Computed values

isolated Ir adatom on Cu(110) under 1.5% biaxial compressive strain / transition-state theory on PBEsol with r2SCAN+rVV10's prefactor (remark: not checked against measurements; the adatom is metastable, as it's lower once it enters or rearranges the surface) / jump rate per path in the next-easiest direction after the easiest at 25 °C: 2.1e-33 s⁻¹ / jump rate per path in the next-easiest direction after the easiest at 100 °C: 2.6e-24 s⁻¹ / jump rate per path in the next-easiest direction after the easiest at 250 °C: 6.2e-14 s⁻¹ / jump rate per path in the next-easiest direction after the easiest at 400 °C: 3.5e-08 s⁻¹
a single Cl adatom on bare AlN(10-10) / transition-state theory on PBEsol with r2SCAN+rVV10's prefactor (remark: the same calculation in r2SCAN+rVV10 missed its lab check on barriers) / jump rate per path in the next-easiest direction after the easiest at 25 °C: 2.2e-13 s⁻¹ / jump rate per path in the next-easiest direction after the easiest at 100 °C: 2.8e-08 s⁻¹ / jump rate per path in the next-easiest direction after the easiest at 250 °C: 0.018 s⁻¹ / jump rate per path in the next-easiest direction after the easiest at 400 °C: 31 s⁻¹